DFT results

| Compound | Space group | Case | Functional | Remark | Result |
|---|---|---|---|---|---|
| amorphous gallium-zinc oxide (5:1 Ga:Zn) | - | O atom (neighbours Ga at 1.83 Å (which has 4 O), Ga at 1.88 Å (4 O), Ga at 1.90 Å (4 O); 3.55 Å from the defect) at an O vacancy with one H 3.9 Å away (charge +1; as H on metal; the missing O was bonded to 3 Ga; the metals nearest to the vacant site are Ga at 1.8 Å, Ga at 2.1 Å, Ga at 2.4 Å, Ga at 2.9 Å and Ga at 3.2 Å) | LAK on r²SCAN geometries | such values missed their lab check; a learned potential made the glass | electric quadrupole coupling constant C_Q of the O-17 nucleus 5.25 MHz; asymmetry parameter of the nuclear quadrupole interaction 0.02 |
| monoclinic ZrO2 | P21/c | Al on Zr's site next to Y on Zr's site, charge -1, spin 1/2, about C1 symmetry, nucleus: Zr with 7 O at 2.08 to 2.22 Å, 3.2 Å from the atom with the most spin | hybrid DFT (HSE06) | this charge is never the stable one; the isotropic part is numerically unsure by about 3 MHz; the isotropic part lacks core polarization | smallest-magnitude principal value of the ⁹¹Zr hyperfine tensor 4.67 MHz; ⁹¹Zr hyperfine interaction tensor eigenvalue of second-largest magnitude 4.98 MHz; ⁹¹Zr hyperfine interaction tensor eigenvalue of greatest magnitude 5.48 MHz |